Q: What does GGA-PBEsol give for a Mg substitutional on Sc (MgSc) (site 1 of 3) in Sc5IrZn4 (P4/mmm) (substituted fraction x = 1/20)?
A: The near-Fermi-level density of states (DOS, window half-width ≈ 0.4 eV) is 0.698 states/eV per atom.

Task: estimate the optPBE-vdW result for a Ga substitutional on Zn (GaZn) in BaLaAu2Zn2 (P-3m1) (substituted fraction x = 1/8).
Answer: near-Fermi-level density of states (DOS, window half-width ≈ 0.4 eV) 0.741 states/eV per atom

Task: estimate the HSE06 hybrid DFT result for a Co substitutional on Ni (Co_Ni) in V7Ni (Im-3m) (substituted fraction x = 1/4).
Answer: near-Fermi-level density of states (DOS, window half-width ≈ 0.4 eV) 0.891 states/eV per atom

Q: What does HSE06 hybrid DFT give for Y9Cu2Pd22Au3 (P1) (middle dopant pair)?
A: The near-Fermi-level density of states (DOS, window half-width ≈ 0.4 eV) is 0.282 states/eV per atom.

Q: What does GGA-PBEsol give for ordered MoAs0.25P0.75 (Pm)?
A: The near-Fermi-level density of states (DOS, window half-width ≈ 0.4 eV) is 0.588 states/eV per atom, the VRH shear modulus G is 116.1 GPa, the VRH-averaged elastic modulus E is 294.8 GPa, the largest normal-mode wavenumber at the simulation cell's Brillouin-zone center is 410.5 1/cm, the energy of mixing ΔE_mix (reference states: MoAs and MoP, both in space group Pnma) is 9.217 meV per atom and the polycrystalline Poisson's ratio ν (Hill average) is 0.269.

Q: What does BEEF-vdW give for TiPd4 (I4/m)?
A: The near-Fermi-level density of states (DOS, window half-width ≈ 0.4 eV) is 0.873 states/eV per atom.

Task: estimate the GGA-PBEsol result for TiAu4 (C2/m).
Answer: near-Fermi-level density of states (DOS, window half-width ≈ 0.4 eV) 0.713 states/eV per atom

Task: estimate the HSE06 hybrid DFT result for a Sn substitutional on Sb (SnSb) (10-fold site) in Ni5Sb2 (P-1) (substituted fraction x = 1/8).
Answer: near-Fermi-level density of states (DOS, window half-width ≈ 0.4 eV) 0.441 states/eV per atom

Q: What does GGA-PBEsol give for ordered Mg3In0.75Ga0.25 (P4/mmm) (remark: doubtful)?
A: The near-Fermi-level density of states (DOS, window half-width ≈ 0.4 eV) is 0.384 states/eV per atom.

Q: What does vdW-DF2 give for a neutral missing Ni atom (VNi) in FeCoPdNi (P4mm) (simulation box of 32 atoms)?
A: The near-Fermi-level density of states (DOS, window half-width ≈ 0.4 eV) is 1.099 states/eV per atom, the degree of spin polarisation around EF is -62.38 %, the total spin moment per cell is 41.91 μB and the highest spin magnetic moment among all atomic sites is 2.679 μB.

Q: What does MN15-L give for neutral antisite Sc on the Pd sublattice (ScPd) (10-fold site) in ScPd5Sb (P4/mmm) (simulation box of 28 atoms)?
A: The near-Fermi-level density of states (DOS, window half-width ≈ 0.4 eV) is 0.273 states/eV per atom.

Q: What does DFT-LDA give for a Hg substitutional on In (HgIn) (next to 3 In and 6 La) in La3Co2In4 (P3) (substituted fraction x = 1/12) (remark: doubtful: the result may owe much to the strain of another method's geometry)?
A: The near-Fermi-level density of states (DOS, window half-width ≈ 0.4 eV) is 0.830 states/eV per atom.